Within HSE06+D3, C10H8As3O6Nb [C2, No. 5] is found to have a calculated electronic band gap of 2.78 eV. Within HSE06 hybrid DFT, Y3Co4As4 [Immm, No. 71] is found to have a calculated electronic band gap of 0.00 eV. Pb7Se3Te4 [R-3m, No. 166] (+1.6% axial strain in the [0001] direction) was studied in PBE0, where its calculated electronic band gap equals 1.50 eV. Cs4Rb2SbP [P-6m2] was studied in r²SCAN0 (remark: doubtful), where its calculated electronic band gap equals 1.27 eV. Within LAK, Pt2Si3 [P6_3/mmc, No. 194] (at 8 GPa) is found to have a calculated electronic band gap of 0.00 eV. Within TPSS, MoSiGe [P3_212, No. 153] (-1.5% biaxial strain parallel to (11-20)) (remark: doubtful: the gap is so narrow that the bands may be crossed or inverted) is found to have a calculated electronic band gap of 0.05 eV. Within HSE06 hybrid DFT, HfTaW2Si4 [Pmmm, No. 47] is found to have a calculated electronic band gap of 0.00 eV. CsLaIn2Cl6 [R3, No. 146] was studied in DFT (PBEsol), where its calculated electronic band gap equals 3.07 eV. Within r²SCAN0, C7H4BrNO [P2_1, No. 4] is found to have a calculated electronic band gap of 4.42 eV. PuAl3 [Pm-3m, No. 221] (+1.5% biaxial strain parallel to (001)) was studied in HSE06 hybrid DFT, where its calculated electronic band gap equals 0.00 eV. Within HSE06 hybrid DFT, SrCaZn2Cl8 [I-4, No. 82] is found to have a calculated electronic band gap of 5.96 eV. Pb6CdTe7 [I4/mmm, No. 139] was studied in HSE06 hybrid DFT, where its calculated electronic band gap equals 0.91 eV. Within HSE06 hybrid DFT, gallium orthovanadate (GaVO4) [P2/c, No. 13] is found to have a calculated electronic band gap of 2.81 eV. GaFeTa2O8 [Cm] was studied in HSE06 hybrid DFT (remark: doubtful: two programs disagree under PBEsol), where its calculated electronic band gap equals 3.30 eV. Within DFT (PBEsol), Cu2Ag6In [Immm, No. 71] is found to have a calculated electronic band gap of 0.00 eV. Within vdW-DF3-opt1, BaPbNCl [Pmm2, No. 25] (at 1.5 GPa) is found to have a calculated electronic band gap of 0.00 eV. Within rMS-RPBEl, CdIn4Se7 [C2/c] (on the lattice of CdGa4Se7) is found to have a calculated electronic band gap of 0.80 eV. Within B3PW91, InGa4AlP6 [Pmm2, No. 25] (+2% axial strain in the [001] direction) is found to have a calculated electronic band gap of 2.59 eV. CuBiO2 [Pma2, No. 28] (at 10 GPa) was studied in B3PW91 (remark: doubtful), where its calculated electronic band gap equals 1.22 eV. fluorite-type neptunium dihydride (+1.6% biaxial strain parallel to (001)) was studied in r2SCAN meta-GGA (remark: not the ground state), where its calculated electronic band gap equals 0.00 eV. Within DFT-LDA, K4Na2PBi [P-6m2, No. 187] is found to have a calculated electronic band gap of 0.00 eV. Within HISS, NiWS4 [P2/c, No. 13] is found to have a calculated electronic band gap of 0.00 eV. Within HSE06+D3(BJ), C11H12FIN4O3 [P1, No. 1] (at 0.5 GPa) is found to have a calculated electronic band gap of 3.84 eV. Within DD-RSH-CAM, SbNS2Cl6 [Immm] (at 8 GPa) is found to have a calculated electronic band gap of 2.63 eV. Within HSE06 hybrid DFT, Sb2TeO6 [Ccce] is found to have a calculated electronic band gap of 2.17 eV. HfMnRhFe [F-43m] was studied in DFT-LDA, where its calculated electronic band gap equals 0.00 eV. Within r²SCAN+D3(BJ), ZrSn2S2Te2Se2 [C2/m, No. 12] is found to have a calculated electronic band gap of 0.00 eV. Within r²SCAN+D3(BJ), SnO [Cmce] (at 2 GPa) is found to have a calculated electronic band gap of 1.43 eV. In experiments on SnO (P4/nmm) at ambient pressure, the band gap is 0.7 eV. Within DD-RSH-CAM, carbon dioxide phase III is found to have a calculated electronic band gap of 12.32 eV. PbSn2Be2Te5 [I4mm, No. 107] was studied in evGW0@r²SCAN (remark: doubtful: the gap is so narrow that the bands may be crossed or inverted), where its calculated electronic band gap equals 0.10 eV. Within HSE06 hybrid DFT, MnIrO4 [P2/m, No. 10] (ε_biax = +2% in the (100) plane, all other strains zero) (remark: doubtful) is found to have a calculated electronic band gap of 0.00 eV. Within HSE06 hybrid DFT, HfSnO4 [P-4m2, No. 115] (at 6 GPa) is found to have a calculated electronic band gap of 3.45 eV.